Computed values

Y₂NiZn (Fm3̄m), (110) surface, 12.1 Å thin film by GGA-PBEsol → surface energy 1.1 J/m²
MgCu2SiS2Se2 (Fmm2), (110) surface, 8.3 Å film by r²SCAN → surface energy 0.8 J/m²
ZnAlSbTe (R3m), (112̄0) surface, 6.5 Å thin film by r²SCAN → surface energy 0.5 J/m²
YNi4As2 (P42/mnm), (001) surface, 5.6 Å film by r²SCAN → surface energy 1.7 J/m²
VO (vanadium monoxide) (P4/nmm), (100) surface, 7.0 Å thin film by HISS (remark: doubtful: it includes the strain energy of another functional's geometry) → surface energy 0.8 J/m²
UAsS (I4/mmm), (100) surface, 3.8 Å thin film by GGA-PBEsol → surface energy 1.1 J/m²
SnCoGe (F4̄3m), (110) surface, 18.7 Å thin film by MACE-MPA-0 (machine-learned potential) → surface energy 0.9 J/m²
Cu₃Si₂ (R3̄m), (101̄1) surface, 9.3 Å thin film by r²SCAN → surface energy 1.2 J/m²